α-cristobalite SiO2(101), single-silanol coverage 4.9 OH/nm², one impact of a neutral 50 eV Ar atom, incident along the surface normal, on a trajectory passing 0.60 Å from the H atom 0.1 Å above the top and 1.31 Å from the O atom 0.3 Å below the top, substrate at 0 K by r2SCAN molecular dynamics (remark: not checked against measurements; a longer run might end differently; the slab is thin for this impact; one trajectory, not a mean) -> relaxed depth of the retained Ar under the host's uppermost atom, negative when above 3.4 Å, distance from the Ar that stays to the nearest O atom (after relaxing) 2.60 Å, post-relaxation number of broken bonds between the remaining slab atoms 1, number of bonds created between the surviving slab atoms after relaxation 1
clean Si(100)-p(2×2) (buckled dimers) + 13.5 F/nm², one impact of a neutral 75 eV Ar atom, normal incidence, aimed at a point 0.1 Å from the middle of the widest gap between the top atoms, trajectory passing 1.44 Å from F 0.5 Å below the top and 0.89 Å from Si 3.5 Å below the top, slab at 0 K by r2SCAN molecular dynamics (remark: not checked against measurements; the slab is thin for this impact; one trajectory, not a mean) -> relaxed depth of the retained Ar under the host's uppermost atom, negative when above 4.1 Å, distance from the Ar that stays to the nearest Si atom (after relaxing) 2.86 Å, post-relaxation number of broken bonds between the remaining slab atoms 8, number of bonds created between the surviving slab atoms after relaxation 7